Ag3NbCl8 (C222) | r2SCAN+rVV10 | E_above_hull: 57 meV per atom | atomization energy per atom: 3.30 eV atom⁻¹ | mass per unit volume: 3.81 g/cm3